compound  symmetry  theory  result
Ni3OF5  P1  r2SCAN+U shifted to the HSE06 gap  refractive index at 589 nm in a direction 12° from the a axis 1.71; refractive index for 589 nm light polarised at an angle of 35° to the b-axis 1.71; 589 nm refractive index for polarization 37° off the c-axis 1.76
Ca2Rh3PdGa4  P-4m2  r2SCAN  plasma frequency ωp 4.11 eV; rms Fermi velocity ⟨v_F²⟩^(1/2) 5.60 ×10⁵ m/s; bulk resistivity × electron mean free path 17.1 ×10⁻¹⁶ Ω m²; minimum plasma frequency 3.34 eV; maximum Drude plasma frequency 4.45 eV; ρ × λ (best axis) 14.7 ×10⁻¹⁶ Ω m²
Ce3HfO7  Cmcm  r2SCAN+U  μ0M 0.15 T; degree of spin polarisation at the Fermi energy 100 %
Cu6Au5Ga  Cmmm  r2SCAN  ΔEf -0.06 eV per atom
ordered Sr0.5Ca0.5MgSn  P-3m1  r2SCAN  calculated bandgap energy 0.00 eV
Rb2CuBrCl3  Aea2  r2SCAN+U+rVV10  cell volume per atom 28.7 A^3/atom
Ca2Rh3Au  R-3m  r2SCAN  single-crystal elastic constant C11 206 GPa; single-crystal elastic constant C12 97.7 GPa; single-crystal elastic constant C13 78.4 GPa; single-crystal elastic constant C33 184 GPa; single-crystal elastic constant C44 53.5 GPa; single-crystal elastic constant C14 13.9 GPa
La2Rh4Ge3Sb  P-4m2  r2SCAN  mean Bader charge on lanthanum atoms 1.60 e; mean Bader charge on rhodium atoms -0.82 e; mean Bader charge on germanium atoms -0.02 e; mean Bader charge on antimony atoms 0.14 e
ordered Sn0.25Ge0.75I2  R-3m  r2SCAN+rVV10  Vzz at the Sn nucleus 0.96 ×10²¹ V/m²; electric field gradient asymmetry η at the tin nucleus 0.00; Vzz at the Ge nucleus 0.38 ×10²¹ V/m²; electric field gradient asymmetry η at the germanium nucleus 0.48; abs(CQ) for Ge 1.81 MHz; highest Ge NQR frequency 0.297 MHz
Sc2Ir5Sb  Pbam  r2SCAN  average Bader volume per Sc atom 8.9 Å^3; average Bader volume per Ir atom 18.3 Å^3; average Bader volume per Sb atom 16.5 Å^3
K2Pu3O8(SeO3)2  P-1  r2SCAN+U  mean Bader charge on potassium atoms 0.90 e; mean Bader charge on plutonium atoms 2.76 e; mean Bader charge on selenium atoms 2.07 e; mean Bader charge on oxygen atoms -1.02 e
TmFe4B  P6/mmm  r2SCAN  average Bader volume per Tm atom 14.5 Å^3; average Bader volume per Fe atom 13.2 Å^3; average Bader volume per B atom 9.6 Å^3
ordered Cs2Se0.5S0.5  P4/mmm  r2SCAN+rVV10  cell volume per atom 46.1 A^3/atom
ordered Mg0.5Zn2.5Pd  Pbam  r2SCAN  4d-projected local density of states at the Fermi level per eV per palladium atom 0.14; 3d-projected local density of states at the Fermi level per eV per zinc atom 0.006
Mg2AgZn  Pmmm  r2SCAN  single-crystal elastic constant C44 59.4 GPa; single-crystal elastic constant C55 59.2 GPa; single-crystal elastic constant C66 51.9 GPa
Ba6RhPt2Ag  R3  r2SCAN  first-neighbor distance r(Ba–Rh) 3.06 Å; first-neighbor distance r(Ba–Pt) 3.16 Å; first-neighbor distance r(Ba–Ag) 3.38 Å